Simulation summary

compound & space group & case & theory & remark & result \\
\hline
α-cristobalite SiO2(101) surface with 4.9 single silanol groups per nm² & - & Cl atom (in C6H18BiClSbSi2; bonded to Bi; accepting an H bond from O) of the adsorbed product of the step O-BiCl2* + Sb(SiMe3)3 → O-BiCl(Sb(SiMe3)2)* + SiMe3Cl (earlier: BiCl3 binds at O-H and loses Cl as HCl), coverage 0.61 per nm² & PBEsol ΔSCF on r²SCAN+rVV10 geometries & not checked against measurements; the product may have lower forms; less sure, as electrons probably drifted into a level that the hole pulls down & Cl 2p3/2 binding energy shift relative to Cl bonded to Bi in gas-phase BiCl3 -1.37 eV \\
monoclinic HfO2 & P2_1/c, no. 14 & defect pair of Sn replacing Hf and Ba replacing Hf, charge -1, spin 1/2, about C1 symmetry, nucleus: Sn with 6 O at 1.99 to 2.15 Å, part of the defect, 2.91 Å from the atom with the most spin & r²SCAN on HSE06 geometries & - & site spin magnetisation (Voronoi-cell integration) -0.004 electrons \\
bare β-Si3N4(0001) & - & etch step NF3(g) → 3 F (each on 1 Si) + N (on 1 N), with the surface's Si-N parted, and Si-N and Si-N formed (NF3 breaking its N-F bond), 1.50 nm² cell & HSE06-D3(BJ)//r²SCAN+rVV10 & not checked against measurements; the surface is metastable, as it has a lower form & adsorption energy of the pre-reaction complex (negative if exothermic) -0.58 eV; ΔE (separated reactants → product) -13.08 eV \\
otherwise H-covered Si(001)-2×1 & - & reaction GeH3SiH3(g) → GeH2SiH3* + H* (dissociative adsorption) at the two atoms of one dimer (bare Si and bare Si), 2.36 nm² cell & HSE06-D3(BJ)//r²SCAN+rVV10 with a ωB97M-V cluster correction & r2SCAN+rVV10 missed its lab check on barriers & intrinsic activation energy (adsorbed state to transition state) 0.32 eV; relative energy of the TS (separated reactants = 0) -0.28 eV; activation barrier for the reverse reaction 2.52 eV; overall energy barrier (largest rise from any state to a subsequent one) 0.32 eV \\
p(2×2)-O on Ru(0001) at a quarter monolayer in hcp hollows & - & gain peak (mostly the antisymmetric deformation of CH3 bonded to N; the higher in wavenumber of 2 such) in the infrared difference spectrum (after less before, reacting groups only, field normal to the surface, 20 cm-1 line width) of the step Ti(NMe2)4 → Ti(NMe2)3* + NMe2*, 1.0 nm² cell & r²SCAN+rVV10 & such values missed their lab check in r2SCAN+rVV10; the product may have lower forms & harm. freq. 1497 cm⁻¹ \\